DFT results

crystal & space group & case & method & remark & result \\
\hline
Bi$_{3}$Se$_{4}$ & R$\bar{3}$m & Sn dopant on a Bi site (SnBi) (site 2 of 2), 1 in 12 & r²SCAN+SOC & doubtful: it includes the strain energy of another functional's geometry & substitution energy -0.5 eV \\
Ba$_{3}$SiCl$_{2}$(100) & Immm & 4.7 Å film & HSE06 & - & electron affinity 1.7 eV \\
monocalcium silicate-walstromite & - & Pd dopant on a Si site (PdSi) (site 2 of 3), 1 in 6 & HSE06 & - & lattice parameter along the a axis 6.902 Å; cell parameter along the b axis 6.668 Å; c 9.290 Å; per-atom volume change ΔV/V$_{0}$ 1.397 % \\
Al$_{5}$Ni$_{2}$Co$_{2}$Ru & P4mm & - & WC & - & near-Fermi-level density of states (DOS, window half-width ≈ 0.2 eV) 0.457 states/eV per atom; spin polarization around the Fermi energy 7.14 %; largest single-site spin moment (m$_{max}$) 0.300 μ_B \\
ZnMo$_{2}$Ti$_{3}$ & - & (101) surface slab, about 9 Å thick ({310} on the underlying cubic axes), with Zr for the outermost Ti & vdW-DF-cx & - & near-Fermi-level density of states (DOS, window half-width ≈ 0.2 eV) 1.068 states/eV per atom \\
AuMoV$_{2}$ & P4/mmm & - & r2SCAN & - & lattice parameter along the a axis 3.143 Å; c 6.011 Å \\
Ru$_{5}$Co$_{3}$Zr$_{6}$Mg$_{2}$ & Pm & - & MACE-MPA-0 (machine-learned potential) & - & atomic volume 16 Å^3/atom \\
Ge$_{11}$C & C2 & - & optB86b-vdW & - & calculated energy gap between occupied and unoccupied states 0.102 eV \\
ferrous tantalate & C2/m & neutral O vacancy (VO) (next to 1 Ta), 36-atom cell & PBEsol & - & cell spin magnetic moment 14 μ_B; largest single-site spin moment (m$_{max}$) 3.385 μ_B \\
HfSbS4 & C2/m & sheet, 1 layer & rev-vdW-DF2 & doubtful: it includes the strain energy of another functional's geometry & E$_{form}$ -0.9 eV atom⁻¹ \\
SnGe2 & Imma & (110) surface, 8.0 Å film, hydrogen-capped & r2SCAN & - & electron affinity 3.3 eV \\
In$_{2}$Se$_{5}$ & I4/m & - & HSE06 & - & calculated E$_{g}$ (direct) 2.180 eV; harmonic mean of the directional hole effective masses 0.673 m_e \\
Zr$_{5}$C$_{3}$N$_{2}$ & R$\bar{3}$m & neutral Zr vacancy (VZr) (site 2 of 3), 40-atom cell & PBEsol & - & near-Fermi-level density of states (DOS, window half-width ≈ 0.4 eV) 0.182 states/eV per atom \\
Cu$_{3}$PdLa$_{3}$ & C2 & Lu dopant on a La site (LuLa) (12-fold site), 1 in 15 & PBEsol & - & substitution energy 0.1 eV \\
Na3SeH & Pm-3m & - & r2SCAN & - & VRH shear modulus G 23.79 GPa; modulus of elasticity (Hill average) 56.36 GPa; elastic tensor component C$_{11}$ 64.08 GPa; elastic tensor component C$_{12}$ 12.65 GPa; elastic tensor component C$_{44}$ 22.58 GPa; Poisson's ratio (Voigt–Reuss–Hill average) 0.185 \\
YWN3 & Pmc21 & (010) surface, 17.7 Å film & HSE06 & - & calculated E$_{g}$ (direct) 2.667 eV \\
WTi$_{4}$(001) & P2$_{1}$/m & 6.9 Å film & r2SCAN & - & WF 3.3 eV \\
RbScTe2 & P63/mmc & (11-20) surface, 10.6 Å film & r²SCAN+D3(BJ) & - & electron affinity 3.0 eV \\
D019 Ir$_{3}$W & - & Ru dopant on an Ir site (RuIr), 1 in 18 & r²SCAN+rVV10 & - & near-Fermi-level density of states (DOS, window half-width ≈ 0.4 eV) 0.498 states/eV per atom \\
D019 Fe3Ge & P63/mmc & (10-11) surface, 9.0 Å film & optPBE-vdW & - & WF 4.5 eV \\
Al3Pt2 & P-3m1 & - & r2SCAN & - & calculated band gap E$_{g}$ 0.0 eV \\
Co$_{3}$V & Pm$\bar{3}$m & Ni dopant on a Co site (Ni$_{Co}$), 1 in 24 & r2SCAN & - & lattice parameter along the a axis 3.477 Å; mean dopant-site bond length (CN = 12) 2.467 Å; per-atom volume change ΔV/V$_{0}$ 0.133 % \\
Pd$_{9}$PtNb$_{2}$ & P4/mmm & neutral antisite Pt on the Nb sublattice (PtNb), 24-atom cell & r²SCAN+SOC & - & near-Fermi-level density of states (DOS, window half-width ≈ 0.4 eV) 0.652 states/eV per atom \\
β-GaS & P63/mmc & Re substituting for Ga, 1 in 16 & MACE-MPA-0+D3(BJ) (machine-learned potential) & - & substitution energy 3.0 eV \\
Ga$_{4}$Ti$_{2}$La(100) & I4/mmm & 3.4 Å film & PBEsol & - & surface energy σ 1.6 J/m² \\
MoW$_{4}$S$_{7}$Se$_{3}$ & Cm & neutral W self-interstitial (W$_{i}$), 30-atom cell & GFN1-xTB (tight binding) & doubtful: it relaxed to a cell whose proportions differ from the given one's by over 8% & calculated max. energy gap near E$_{F}$ 0.238 eV; calculated energy gap between occupied and unoccupied states 0.000 eV \\
Ag$_{4}$Cl$_{2}$IBr & I$\bar{4}$ & - & HSE12s & - & calculated band gap E$_{g}$ 2.8 eV \\
CuAu$_{2}$ & I4/mmm & - & TASK & - & calculated band gap E$_{g}$ 0.0 eV \\
Mn$_{2}$SSe$_{2}$ & R$\bar{3}$m & isolated sheet, 1 layer & rVV10 & - & near-Fermi-level density of states (DOS, window half-width ≈ 0.2 eV) 0.520 states/eV per atom; spin polarization around the Fermi energy 19.94 %; largest single-site spin moment (m$_{max}$) 3.637 μ_B \\
Nb$_{4}$SeS$_{7}$ & P3m1 & - & rVV10 & - & near-Fermi-level density of states (DOS, window half-width ≈ 0.4 eV) 0.561 states/eV per atom; enthalpy of mixing ΔH$_{mix}$ from the P$\bar{3}$m1 end members NbSe$_{2}$ and NbS$_{2}$ 0.390 meV atom⁻¹ \\
Ag$_{4}$LiNaK$_{2}$I$_{8}$ & P222 & - & PBEsol & - & effective mass of electrons 0.49 m_e \\
L12 Pd$_{3}$V & - & Bi dopant on a vanadium site (Bi$_{V}$), 1 in 8 & PBEsol & not the ground state & near-Fermi-level density of states (DOS, window half-width ≈ 0.4 eV) 0.960 states/eV per atom; spin polarization around the Fermi energy 64.49 %; cell spin magnetic moment 8.709 μ_B; largest single-site spin moment (m$_{max}$) 1.550 μ_B \\